[DFT-HSE06] BaCo₂Ge₂ [I4/mmm, No. 139]: density of electronic states g(E) within roughly 0.2 eV on either side of the Fermi level = 0.196 states/eV per atom